We ran DFT (r2SCAN) on tetragonal MgGaSn in I4mm and found that its volume-normalized absorption cross section of a small nanosphere in water (400–700 nm) is 4.2 μm²/μm³ and its volume-normalized absorption cross section of a small nanosphere in water (700–1350 nm) is 1.8 μm²/μm³. When rhombohedral InZr<sub>4</sub>Te<sub>8</sub> in R-3m is calculated with r2SCAN+rVV10, the volume-normalized absorption cross section of a small nanosphere in water (400–700 nm) is 16 μm²/μm³ and the volume-normalized absorption cross section of a small nanosphere in water (700–1350 nm) is 5.5 μm²/μm³. When Nb2Ga3Al3 in P-4m2 is calculated with DFT (r2SCAN), the volume-normalized absorption cross section of a small nanosphere in water (400–700 nm) is 6.5 μm²/μm³ and the volume-normalized absorption cross section of a small nanosphere in water (700–1350 nm) is 1.8 μm²/μm³. We ran DFT (r2SCAN) on CaPdPt2 in R-3m and found that its volume-normalized absorption cross section of a small nanosphere in water (400–700 nm) is 19 μm²/μm³ and its volume-normalized absorption cross section of a small nanosphere in water (700–1350 nm) is 4.1 μm²/μm³. We ran DFT (r2SCAN) on tetragonal BaSn<sub>2</sub>Ge<sub>2</sub> in I4/mmm and found that its volume-normalized absorption cross section of a small nanosphere in water (400–700 nm) is 13 μm²/μm³ and its volume-normalized absorption cross section of a small nanosphere in water (700–1350 nm) is 3.6 μm²/μm³. We ran DFT (r2SCAN) on orthorhombic LaPd<sub>5</sub>Sn<sub>2</sub> in Immm and found that its volume-normalized absorption cross section of a small nanosphere in water (400–700 nm) is 16 μm²/μm³ and its volume-normalized absorption cross section of a small nanosphere in water (700–1350 nm) is 6.5 μm²/μm³. We ran DFT (r2SCAN) on tetragonal Ba<sub>2</sub>Pt<sub>3</sub>AuSi<sub>4</sub> in P-4m2 and found that its volume-normalized absorption cross section of a small nanosphere in water (400–700 nm) is 28 μm²/μm³ and its volume-normalized absorption cross section of a small nanosphere in water (700–1350 nm) is 5.8 μm²/μm³. When orthorhombic TiTa<sub>2</sub>B<sub>4</sub> in Immm is calculated with DFT (r2SCAN), the volume-normalized absorption cross section of a small nanosphere in water (400–700 nm) is 13 μm²/μm³ and the volume-normalized absorption cross section of a small nanosphere in water (700–1350 nm) is 4.9 μm²/μm³.